CdPb4Te2Se3 in Cm
functional: HSE06
volumetric mass density: 7.692 g/cm3
mean nearest-neighbour distance: 2.891 Å
lattice parameter a: 13.77 Å
cell length b: 6.242 Å
length of lattice vector c: 9.831 Å
β (conventional cell): 132.9 °

RuAgCo in P3m1, #156
functional: PBEsol
volumetric mass density: 10.90 g/cm3
mean nearest-neighbour distance: 2.600 Å
lattice parameter a: 2.682 Å
length of lattice vector c: 13.10 Å
Ag-site bond length averaged over the 12 nearest neighbours: 2.717 Å

MgAu2SnSe4 in I-4, #82
functional: r2SCAN
volumetric mass density: 6.563 g/cm3
mean nearest-neighbour distance: 2.588 Å
lattice parameter a: 6.009 Å
length of lattice vector c: 11.95 Å
Au-site bond length averaged over the 4 nearest neighbours: 2.612 Å

Ti2NiCd5 in I4/mmm, #139
functional: r2SCAN
volumetric mass density: 8.287 g/cm3
mean nearest-neighbour distance: 2.911 Å
lattice parameter a: 4.141 Å
length of lattice vector c: 16.75 Å
Cd-site bond length averaged over the 12 nearest neighbours: 2.934 Å

SbSiSe in P4/nmm, #129
functional: r2SCAN+rVV10
volumetric mass density: 5.643 g/cm3
mean nearest-neighbour distance: 2.768 Å
lattice parameter a: 3.639 Å
length of lattice vector c: 10.17 Å
Sb-site bond length averaged over the 8 nearest neighbours: 2.961 Å

PuCo3C in Pm-3m, #221
functional: PBEsol
volumetric mass density: 12.41 g/cm3
mean nearest-neighbour distance: 2.095 Å
lattice parameter a: 3.869 Å
Co-site bond length averaged over the 2 nearest neighbours: 1.935 Å

SrRuSe3 in Pnma
functional: PBEsol
volumetric mass density: 6.597 g/cm3
mean nearest-neighbour distance: 2.603 Å
lattice parameter a: 6.939 Å
cell length b: 9.923 Å
length of lattice vector c: 6.224 Å
Se-site bond length averaged over the 2 nearest neighbours: 2.527 Å

Rb2CdGeTe4 in I-42m, #121
functional: HSE06
volumetric mass density: 4.889 g/cm3
mean nearest-neighbour distance: 2.911 Å
lattice parameter a: 8.939 Å
length of lattice vector c: 7.366 Å
Rb-site bond length averaged over the 10 nearest neighbours: 3.802 Å

MnFeCo3Ni2Pd in C2/c, #15
functional: r2SCAN
volumetric mass density: 8.914 g/cm3
mean nearest-neighbour distance: 2.526 Å
lattice parameter a: 7.346 Å
cell length b: 7.069 Å
length of lattice vector c: 7.339 Å
β (conventional cell): 90.16 °

Ir2As3N in P2_1, #4
functional: r2SCAN
volumetric mass density: 10.93 g/cm3
mean nearest-neighbour distance: 2.210 Å
lattice parameter a: 5.784 Å
cell length b: 5.893 Å
length of lattice vector c: 5.962 Å
β (conventional cell): 111.3 °

Ga2SbAs in Cm, Cm order with 54% unlike pairs
functional: r2SCAN
volumetric mass density: 5.420 g/cm3
mean nearest-neighbour distance: 2.514 Å
lattice parameter a: 13.73 Å
cell length b: 8.321 Å
length of lattice vector c: 9.953 Å
β (conventional cell): 133.6 °

KAsHf2O6 in Amm2, #38
functional: r2SCAN
volumetric mass density: 6.848 g/cm3
mean nearest-neighbour distance: 2.043 Å
lattice parameter a: 8.129 Å
cell length b: 5.691 Å
length of lattice vector c: 5.943 Å
As-site bond length averaged over the 5 nearest neighbours: 2.141 Å

TaCo in Pm-3m, #221, (001)-plane biaxial strain: -1%
functional: PBEsol
remark: not the ground state
volumetric mass density: 14.25 g/cm3
mean nearest-neighbour distance: 2.629 Å
distance from tantalum to the closest atom in its first coordination shell: 2.629 Å
maximum distance from Ta to its first-shell neighbors: 2.629 Å
ε⊥ (normal to the (001) plane): 1.762 %

U2CoPtGa in Pmc2_1, #26
functional: PBEsol
volumetric mass density: 15.30 g/cm3
mean nearest-neighbour distance: 2.524 Å
lattice parameter a: 3.230 Å
cell length b: 6.971 Å
length of lattice vector c: 7.708 Å
Ga-site bond length averaged over the 14 nearest neighbours: 3.122 Å

Nb3CrC3 in R3m, #160
functional: r2SCAN
volumetric mass density: 7.526 g/cm3
mean nearest-neighbour distance: 2.137 Å
lattice parameter a: 3.098 Å
length of lattice vector c: 29.21 Å
Cr-site bond length averaged over the 3 nearest neighbours: 1.971 Å

scandium oxide in R-3c, #167
functional: PBEsol
volumetric mass density: 3.957 g/cm3
mean nearest-neighbour distance: 2.060 Å
lattice parameter a: 5.322 Å
length of lattice vector c: 14.15 Å
minimum Sc–neighbor distance d_min: 2.060 Å
measured: Sc2O3 (Ia-3): density 3.864 g/cm³ (powder, given as specific gravity)